Ba5Nb2O9(O2) (C2/c, monoclinic), (110) slab, top layer half a plane of Ba4O2, then O, from the bulk band edges
functional: r2SCAN
ionization energy: 3.83 eV

C4H6MnO6 (P212121), (010) surface, ending in H over HO, O, H (out of C2H), half a plane of H, 2 C (out of C2H) and O, from the bulk band edges
functional: HSE06
ionization energy: 7.17 eV

BaBi2S4 (Cmcm), (001) surface, ending in BaS over S, from the bulk band edges
functional: HSE06
ionization energy: 4.75 eV

(100) tetragonal PTO surface, top layer PbO, then TiO2, from the bulk band edges
functional: r2SCAN
ionization energy: 4.63 eV
experiment: PbTiO3 (P4mm): ionisation energy = 6.9 eV (valence band maximum relative to vacuum)

(001) HfTi2Pt4Sb4 surface (I-42m, tetragonal), top layer half a plane of Pt, then HfSb2, from the bulk band edges
functional: r2SCAN
ionization energy: 4.94 eV

(01-1) La8Cu3O16 surface (P1, triclinic), top layer La, then O and O, from the bulk band edges
functional: HSE06
ionization energy: 4.43 eV

(110) ordered InAs0.75P0.25 surface (P-43m, cubic), top layer In2AsP, then In2As2, from the bulk band edges
functional: r2SCAN+rVV10
ionization energy: 5.16 eV

(101) CuMgZnF6 surface (P4_2nm, tetragonal), top layer F, then Cu, F and F, from the bulk band edges
functional: r2SCAN
ionization energy: 6.57 eV

(10-10) CdZnSeS surface (P3m1, trigonal), top layer CdSe, then ZnS, from the bulk band edges
functional: HSE06
ionization energy: 6.31 eV

InGa3As4 (P-43m), (100) surface, ending in half a plane of Ga over 2 As, from the bulk band edges
functional: HSE06
ionization energy: 5.00 eV

(111) spinel zinc aluminum selenide surface, top layer half a plane of Al, then Se, from the bulk band edges
functional: HSE06
ionization energy: 7.13 eV

(011) C4H14CdCl4N2 surface (P2_1/c, monoclinic), top layer Cl, then Cd2Cl2, from the bulk band edges
functional: r2SCAN+rVV10
ionization energy: 7.58 eV